Computed values

Formula & Symmetry & System & Theory & Result \\
\hline
Bi1 In3 Sn1 & C2/m & (001) facet, d$_{slab}$ = 10.6 Å & DFT-HSE06 & density of states within about 0.2 eV of the Fermi level 0.370 states/eV per atom \\
Cr4 N1 & Fdd2 & - & GAM & density of states within about 0.2 eV of the Fermi level 1.104 states/eV per atom \\
C1 Hf1 W1 & P31m & Nb$_\text{W}$, doped with 11.1% niobium & DFT-r2SCAN & lattice constant a 5.422 Å; lattice constant c 4.972 Å; mean distance from the doped site to its 3 nearest neighbours 2.183 Å; change in volume per atom 0.824 % \\
Mo2 N4 Ti1 V1 & P3m1 & (11$\bar{2}$0) facet, d$_{slab}$ = 5.6 Å & DFT-PBEsol & work function 3.84 eV \\